Simulation summary

Q: What does PET-OMat-S (machine-learned potential) give for Cd2Zn2S3Se in P3m1?
A: The volume is 24.0 Å³/atom.

Q: What does PBEsol give for Ga3P2As in P3m1, no. 156?
A: The volume is 20.9 Å³/atom.